compound	symmetry	method	isochore slope dP/dT at 300 K computed with a machine-learned force field [MPa/K]
Al3 Mg1	Pm-3m, cubic	PET-OMAD	5.53